Calculated properties

Q: What does r²SCAN+rVV10 give for the etch step H(g) → H (on the site's own C), with the surface's Si-C (the named bond) parted, which frees CH4 (the first reaction of H• near the C-Si back bond of (*Si)CH3; once the site has reacted with 2 H2) on (000-1)-oriented 4H-SiC in which every outermost carbon atom carries one hydrogen atom (in-plane cell area of 0.98 nm²) (remark: on the hexagonally stacked one of this polytype's two terraces; charges from the smooth valence density)?
A: The Bader charge of the reacting C atom at the transition state is -0.39 e and the Bader charge of the reacting H atom at the transition state is -0.12 e.

Task: estimate the rev-vdW-DF2 result for the surface reaction NH3* + I* ⟶ NH2* + HI* on the W(110) slab (remark: not checked against measurements).
Answer: reaction energy (each species adsorbed separately) 1.52 eV

Q: What does rev-vdW-DF2 give for the dissociation of adsorbed MoOCl4 into adsorbed MoOCl3 and Cl on Si-precovered Mo(321) (5.4 Si atoms per nm²) (A = 1.11 nm²) (remark: further bonds break past the saddle)?
A: The Mo-Cl distance in the transition state (breaking bond) is 3.00 Å, the magnitude of the transition state's imaginary frequency (rigid slab) is 86 cm-1, the net Bader charge on the adsorbate in the transition state is -2.22 e and the zero-point correction to the forward barrier is -0.02 eV.

Q: What does hybrid DFT (HSE06) give for Ti-site vanadium in rutile titanium dioxide (charge -1, spin 1, about D2h symmetry, nucleus: O with 2 Ti at 1.89 to 1.92 Å and 1 V at 2.01 Å, 2.01 Å from the atom with the most spin, mean of 4 alike)?
A: The net p spin on the atom (in its PAW sphere) is -0.003 electrons.

Task: estimate the LAK on r²SCAN geometries result for an O atom (bonded to 2 In, 1 Ga and 1 Zn; 2.95 Å from the defect) at interstitial H (charge +1; as a hydroxyl; nearest metals Zn at 2.4 Å, In at 2.6 Å, In at 2.7 Å, In at 2.8 Å and In at 3.4 Å) in amorphous indium gallium zinc oxide with an atomic ratio of In:Ga:Zn = 3:1:1 (remark: such values missed their lab check; a learned potential made the glass).
Answer: quadrupole coupling C_Q of ¹⁷O 2.51 MHz

Q: What does HSE06 on r²SCAN+rVV10 geometries give for HfO2 (polar orthorhombic, No. 29) doped with Ca and Nb on 3.12% and 6.25% of the cation sites respectively (0 GPa, one Hf29Nb2CaO64 quasirandom supercell, spatially uniform +P to −P switching, cross-plane oxygen motion through Pbcm)?
A: The computed band gap (at the transition state) is 4.7 eV.

Q: What does rev-vdW-DF2//r²SCAN+rVV10 give for CF2/AlN(10-10)-(OH,H) with one OH on every top Al and one H on every top N (coverage 1.08 per nm², reacted: CHOF2 (with OH from the surface, on Al)) (remark: not checked against measurements; the surface is metastable, as it has a lower form; other products may be lower)?
A: The reactive adsorption energy from the gas (negative if exothermic) is -1.42 eV.

Task: estimate the LAK on r²SCAN geometries result for Si-substituted InAlP2 (P-4m2, 12.5% of the In sublattice, dopant concentration 1.4×10²¹ cm⁻³) (non-SOC calculation, ordered alloy host at its undoped r2SCAN lattice constants, periodic neutral impurity array) (remark: not checked against measurements).
Answer: number of free electrons per dopant 1

Task: estimate the r²SCAN+rVV10 result for a short-circuited Al(111)/wurtzite Al0.86Sc0.14N(0001)/Al(111) capacitor (MFM stack with abrupt interfaces, single-domain FE of 8 cation layers, lower-fraction cation in ordered zigzag chains, FCC aluminum strained to the FE lattice) (remark: not checked against measurements; an electrode reconstructed).
Answer: out-of-plane zero-field polarization of the structure in the film's middle (counted from the layered hexagonal structure) 124.0 μC/cm², electric displacement field in the film's middle 124.7 μC/cm² and out-of-plane strain in the film's middle (relative to the bulk at the same in-plane lattice) 0.1 %

Q: What does DFT (PBEsol) give for the non-polar Pbcn phase of HfO2 with 6.25% of the cations replaced by Pr and 1.56% of the O sites vacant for charge compensation (stress-free, Hf30Pr2O63 SQS supercell, one configuration) (remark: not checked against measurements)?
A: The shortest edge of the pseudocubic cell is 4.969 Å, the middle edge of the pseudocubic cell is 5.207 Å and the longest edge of the pseudocubic cell is 5.657 Å.

Task: estimate the DFT (r2SCAN) result for a Zn atom (bonded to 6 O; to 5 O without the defect; 2.76 Å from the defect) at interstitial H (charge -1; as a hydroxyl; nearest metals Zn at 2.5 Å, Zn at 2.7 Å, Zn at 2.8 Å, Zn at 2.8 Å and Ga at 3.0 Å) in amorphous indium gallium zinc oxide with an atomic ratio of In:Ga:Zn = 1:1:4 (remark: such values missed their lab check; a learned potential made the glass; metals trap two of the electrons, and in HSE06 such forms are almost never as stable as charge +1).
Answer: quadrupole coupling C_Q of ⁶⁷Zn 21.9 MHz and field-gradient asymmetry η 0.16

Q: What does harmonic transition-state theory on r²SCAN+rVV10//rev-vdW-DF2 give for the reaction Ru(CH3)Cp(CO)2* → Ru(CH2)Cp(CO)2* + H* on Ru(0001) precovered with 10.1 O per nm² (1.59 nm² cell) (remark: the same calculation in rev-vdW-DF2 missed its lab check on clean surfaces' barriers; any barrier to entering the layer is left out; may be too fast, as any rise to the separated fragments isn't counted)?
A: The log10 of the reaction probability per collision from the gas (300 °C, if the layer doesn't block it) is -4.4.